DFT results

| Crystal | Symmetry | System | Functional | Remark | Result |
|---|---|---|---|---|---|
| CuGeP₂ | #122 | biaxially strained by +2% in the (001) plane, cell otherwise fixed | DFT (LDA) | - | density of states within about 0.2 eV of the Fermi level 0.491 states/eV per atom; energy relative to the unstrained cell 8.610 meV/atom; mean in-plane stress, positive in tension 3.806 GPa |
| IrPdGe₄ | #123 | lattice parameters set to IrNiGe₄ values | LDA (VWN) | - | density of states within about 0.2 eV of the Fermi level 0.249 states/eV per atom |
| Pd₄AuIn | #12 | P = 6 GPa | hybrid DFT (HSE06) | - | density of states within about 0.2 eV of the Fermi level 0.285 states/eV per atom |
| Mg2Ni4AsP3 | Amm2 | +1.8% shear strain between [100] and [001] | DFT (r2SCAN) | - | density of states within about 0.2 eV of the Fermi level 0.423 states/eV per atom; energy relative to the unstrained cell 0.429 meV/atom; shear stress 0.573 GPa |
| Ga₄N₃Sb | #156 | - | BEEF-vdW | - | density of states within about 0.2 eV of the Fermi level 0.137 states/eV per atom |
| TaTiPd₂ | #99 | - | r²SCAN+SOC | - | density of states within about 0.2 eV of the Fermi level 0.445 states/eV per atom; mean Fermi velocity 4.210 10⁵ m/s |
| V₂Mo₃ | #166 | - | r²SCAN+D3(BJ)-ATM | - | density of states within about 0.2 eV of the Fermi level 0.580 states/eV per atom |
| ScV₂Ga₄ | #139 | - | DFT (r2SCAN) | - | density of states within about 0.2 eV of the Fermi level 0.461 states/eV per atom |
| HfPdNiGa | #216 | - | r²SCAN+rVV10 | - | density of states within about 0.2 eV of the Fermi level 0.595 states/eV per atom; mean Fermi velocity 4.169 10⁵ m/s |
| Bi₂SbS | #166 | - | hybrid DFT (HSE06) | - | density of states within about 0.2 eV of the Fermi level 0.515 states/eV per atom; mean Fermi velocity 9.719 10⁵ m/s |
| Ta₂PtAl₃ | #166 | - | DFT (LDA) | - | density of states within about 0.2 eV of the Fermi level 0.444 states/eV per atom |
| Ti₃In | #221 | - | LDA (VWN) | - | density of states within about 0.2 eV of the Fermi level 1.095 states/eV per atom |
| Ir₂AlSi | #225 | - | r²SCAN+rVV10 | - | density of states within about 0.2 eV of the Fermi level 1.014 states/eV per atom; mean Fermi velocity 2.806 10⁵ m/s |
| Ti₃Ag | #223 | biaxially strained by -3% in the (001) plane, cell otherwise fixed | r²SCAN+SOC | - | density of states within about 0.2 eV of the Fermi level 1.037 states/eV per atom; energy relative to the unstrained cell 30.91 meV/atom; mean in-plane stress, positive in tension -10.72 GPa |
| Sn₅S₂Se₂Te | #160 | lattice parameters set to Ge₅S₂Se₂Te values | DFT (r2SCAN) | - | density of states within about 0.2 eV of the Fermi level 0.158 states/eV per atom |
| In4NAs3 | Amm2 | - | DFT (LDA) | - | density of states within about 0.2 eV of the Fermi level 0.166 states/eV per atom |
| InGeGaTe₃ | #107 | +2% biaxial strain parallel to (100) | SCAN+rVV10 | doubtful: the average over energy may be far from the value at the Fermi level itself, and can even change the other way | density of states within about 0.2 eV of the Fermi level 0.325 states/eV per atom |
| SrLaAg2Sn2 | P-3m1 | - | MS-PBEl | - | density of states within about 0.2 eV of the Fermi level 0.461 states/eV per atom |
| CaAuAg₃ | #107 | - | r²SCAN+D3(BJ)-ATM | - | density of states within about 0.2 eV of the Fermi level 0.374 states/eV per atom |
| EuPdGe₃ | #107 | - | N12 | doubtful | density of states within about 0.2 eV of the Fermi level 0.486 states/eV per atom; spin polarisation near the Fermi level 28.04 % |
| TiIr | #63 | - | AM05 | - | density of states within about 0.2 eV of the Fermi level 0.872 states/eV per atom |
| dinickel germanide | #59 | - | LDA (VWN) | - | density of states within about 0.2 eV of the Fermi level 0.409 states/eV per atom |
| Ga₅N₂As₃ | #160 | - | r²SCAN+SOC | - | density of states within about 0.2 eV of the Fermi level 0.084 states/eV per atom |
| PdNiO₂ | #166 | +1% biaxial strain parallel to (0001) | DFT (LDA) | - | density of states within about 0.2 eV of the Fermi level 0.622 states/eV per atom; mean Fermi velocity 3.115 10⁵ m/s; energy relative to the unstrained cell 1.880 meV/atom; mean in-plane stress, positive in tension 3.254 GPa |
| Nb₄Ti₂Mo₃ | #164 | - | DFT (PBEsol) | - | density of states within about 0.2 eV of the Fermi level 1.154 states/eV per atom; shear modulus (Hill average) 47.88 GPa; Young's modulus (Hill average) 132.8 GPa; elastic constant C11 250.6 GPa; elastic constant C12 157.5 GPa; elastic constant C13 169.6 GPa |
| Sc₃Zn₂Ga | #164 | - | DFT (LDA) | - | density of states within about 0.2 eV of the Fermi level 0.823 states/eV per atom |
| SrCuO₂ | #123 | lattice parameters set to SrAgO₂ values | WC | - | density of states within about 0.2 eV of the Fermi level 0.388 states/eV per atom; mean Fermi velocity 3.719 10⁵ m/s |
| CoPdAu2In | P3m1 | - | DFT (PBEsol) | not the ground state | density of states within about 0.2 eV of the Fermi level 1.087 states/eV per atom; spin polarisation near the Fermi level -66.98 %; shear modulus (Hill average) 18.78 GPa; Young's modulus (Hill average) 53.81 GPa; elastic constant C11 164.1 GPa; elastic constant C12 133.7 GPa |
| SrMgZnSi₂ | #119 | - | HSE12s | - | density of states within about 0.2 eV of the Fermi level 0.139 states/eV per atom; shear modulus (Hill average) 46.23 GPa; Young's modulus (Hill average) 110.6 GPa; elastic constant C11 123.2 GPa; elastic constant C12 25.48 GPa; elastic constant C13 31.01 GPa |
| TiAu₅ | #189 | lattice parameters set to ScAu₅ values | hybrid DFT (HSE06) | doubtful: the average over energy may be far from the value at the Fermi level itself, and can even change the other way | density of states within about 0.2 eV of the Fermi level 0.583 states/eV per atom |
| HfAlC₂ | #123 | -1.2% [001] uniaxial strain | SCAN | - | density of states within about 0.2 eV of the Fermi level 0.571 states/eV per atom; mean Fermi velocity 4.690 10⁵ m/s; energy relative to the unstrained cell 1.539 meV/atom; uniaxial stress, positive in tension -3.761 GPa |
| Sr2ZnSi | Amm2 | - | DFT (r2SCAN) | - | density of states within about 0.2 eV of the Fermi level 0.560 states/eV per atom; mean Fermi velocity 2.484 10⁵ m/s; Drude plasma energy (mean over directions) 1.850 eV; resistivity times mean free path, ρλ (mean over directions) 37.53 10⁻¹⁶ Ω m² |